DFT results

Calculations on W4S5Se3 (space group Cm) (Cm order with 45% unlike pairs) with HSE06@PBE yield a calculated electronic band gap of 1.31 eV.

With DFT (PBEsol), we obtain for LiZnNbO4 (lithium zinc niobate) (space group P4_122) (uniaxial strain ∥ [001]: +0.8%) a mean ε_trans of -0.275 %.